First-principles data

We ran r2SCAN on r2SCAN+rVV10 geometries on a surface Mo atom (bonded to 10 Mo, and to Xe of the adsorbate; level with the adsorbate-free surface's top heavy atom) beside reacted XeF2 (split into Xe (on Mo) and 2 × F (on Mo)) on clean Mo(110) (adsorption density 0.89 nm⁻²) (remark: other products may be lower) and found that its Bader charge of Mo (ground state) is 0.01 e and its Bader charge of Mo (with the core hole, counting its charge) is -0.41 e.